Computed values

Task: estimate the transition-state theory on HSE06-D3(BJ)//r2SCAN+rVV10 (no better than guessing on published processes) result for the initial uptake of PCl3 with no inhibitor on pristine p(2×2) Si(100) with tilted dimers versus an amorphous Al2O3 surface with a coverage of 7.2 OH per nm² (p_precursor = 10 Pa) (remark: r2SCAN+rVV10 missed its lab check on sticking probabilities; first steps on ideal surfaces, not a film's selectivity; one patch of a glass that a learned potential made; the limits are for a further step that takes 1 s or no time; the slab has a lower form; this approach missed its lab check on selectivity; uptake on Al2O3 may be too low; uptake on bare Si may be too high).
Answer: lower bound on log10 of the ratio of the uptake rate on bare Si to that on Al2O3 at 400 °C 0.0, lower bound on log10 of the ratio of the uptake rate on bare Si to that on Al2O3 at 500 °C 0.0, lower bound on log10 of the ratio of the uptake rate on bare Si to that on Al2O3 at 600 °C 0.0, high end of the range of log10(rate of uptake on adsorbate-free Si / rate on Al2O3) at 400 °C 5.6, high end of the range of log10(rate of uptake on adsorbate-free Si / rate on Al2O3) at 500 °C 5.4 and high end of the range of log10(rate of uptake on adsorbate-free Si / rate on Al2O3) at 600 °C 5.3